Computed values

Compound, Theory, Result
"Σ13(320) grain boundary in molybdenum with interstitial sulfur at site 1, the host atom at the roomy site removed and the one at the compressed site replaced by sulfur", "LDA (SIESTA, on a learned potential's structure, single-ζ)", specific resistance 0.9916 fΩ m²
"Ga_Si in the film at the a-Ti0.33Si0.67/Si interface (sample 4, site 14, neighbors: 6 Ti, 2 Si)", "a tunnelling model on r²SCAN (VASP, relaxed)", log10 of the contact resistivity in Ω cm² -9.03
formation of H3Si–SiF2–Br by insertion of SiF2 into H3Si–Br, "CCSD(T) (PySCF, basis: jun-cc-pV(T+d)Z)", binding energy of the complex 10.76 kJ/mol; insertion barrier 65.47 kJ/mol; reaction energy -132.42 kJ/mol
Σ7(123) W GB whose interstitial site 1 is occupied by S, "r²SCAN (VASP, on a learned potential's structure, mesh ang: 32)", segregation energy per defect -3.47 eV
a Σ17(410) grain boundary in Mo with O in hole 1, "LDA (CP2K, unrelaxed, basis: double-ζ polarised)", specific resistance 0.8521 fΩ m²
"Ge hopping along Si¹⁺-Sn(for Si²⁺)-O at a Si(110)/SiO2 interface, model D (entry 71: Si-Si 2.49 Å, Si-O-Si 163°) at +2.0% strain", PET-MAD (a learned potential), formation energy relative to the atom in crystalline Si 2.84 eV; energy change in the hop -1.25 eV
"a-Y0.33Si0.67/Si interface model 2 with Sb_Si in plane 2 (site 1, 4 Si in the first shell)", "r²SCAN (VASP, relaxed)", segregation energy from the bulk -0.681 eV; shift of the electron barrier -0.440 eV; volume added by the dopant 8.95 Å³
formation of FH2Si–SiF2–I by insertion of SiF2 into FH2Si–I, "OrbMol (a learned potential, on PBE0 structures)", binding energy of the complex 14.87 kJ/mol; insertion barrier 37.29 kJ/mol; reaction energy -98.71 kJ/mol
"carbon migration along the Si⁰–Si³⁺–O pathway in model A of the interface between (110) silicon and SiO2 (entry 8, with Si–Si bond length 2.34 Å and Si–O–Si bond angle 134°) under an applied strain of -6.0%", HSE06 hybrid DFT, formation energy relative to the atom in crystalline Si 0.361 eV; energy change in the hop 3.87 eV
"Sn_Si in the film at the a-Ti0.62Si0.38/Si interface (sample 2, site 11, neighbors: 6 Ti, 2 Si)", "r²SCAN (VASP, relaxed)", segregation energy from the bulk 0.448 eV; shift of the electron barrier -0.00538 eV; volume added by the dopant 9.48 Å³
a Σ5(210) grain boundary in Cu with its tight atom taken out, r2SCAN meta-GGA, segregation energy per defect -1.18 eV; boundary energy 1.00 J/m²; excess volume 0.349 Å; specific resistance 0.1424 fΩ m²
Σ17(530) copper grain boundary with sulfur replacing the host atoms at the roomy site and the tight site, PET-MAD (a learned potential), segregation energy per defect -0.87 eV; excess volume 1.06 Å